Simulation summary

DFT (PBE) run on GaSc2AlN4 (space group P2/m) finished: lowest optical phonon at the zone centre (negative if imaginary) = 136.7 cm⁻¹